hexagonal PdPo (space group P6<sub>3</sub>/mmc)
functional: r2SCAN, quasi-harmonic to first order
r2SCAN-calculated average linear thermal expansivity at T = 300 K: 14.1 ppm/K
r²SCAN mean coefficient of linear thermal expansion (CLTE) between 300 and 1000 K: 14.4 ppm/K
thermodynamic Gruneisen parameter γ<sub>th</sub> at T = 300 K from the r2SCAN meta-GGA: 2.29
constant-volume thermal pressure coefficient at 300 K from the r2SCAN functional: 4.01 MPa/K

rhombohedral B<sub>2</sub>O<sub>6</sub>RhY (space group R32)
functional: r2SCAN, quasi-harmonic to first order
r2SCAN-calculated average linear thermal expansivity at T = 300 K: 3.2 ppm/K
r²SCAN mean coefficient of linear thermal expansion (CLTE) between 300 and 1000 K: 4.5 ppm/K
thermodynamic Gruneisen parameter γ<sub>th</sub> at T = 300 K from the r2SCAN meta-GGA: 0.65
constant-volume thermal pressure coefficient at 300 K from the r2SCAN functional: 1.61 MPa/K

rhombohedral calcium zirconium borate (space group R-3)
functional: r2SCAN, quasi-harmonic to first order
r2SCAN-calculated average linear thermal expansivity at T = 300 K: 5.9 ppm/K
r²SCAN mean coefficient of linear thermal expansion (CLTE) between 300 and 1000 K: 7.1 ppm/K
thermodynamic Gruneisen parameter γ<sub>th</sub> at T = 300 K from the r2SCAN meta-GGA: 0.84
constant-volume thermal pressure coefficient at 300 K from the r2SCAN functional: 1.97 MPa/K
r2SCAN a-axis CTE at 300 K: 1.8 ppm/K
linear thermal expansion coefficient along the b axis at 300 K (r2SCAN): 1.8 ppm/K

CdAl2O4 (space group R-3)
functional: r2SCAN, quasi-harmonic to first order
r2SCAN-calculated average linear thermal expansivity at T = 300 K: 0.3 ppm/K
r²SCAN mean coefficient of linear thermal expansion (CLTE) between 300 and 1000 K: 1.7 ppm/K
thermodynamic Gruneisen parameter γ<sub>th</sub> at T = 300 K from the r2SCAN meta-GGA: 0.05
constant-volume thermal pressure coefficient at 300 K from the r2SCAN functional: 0.12 MPa/K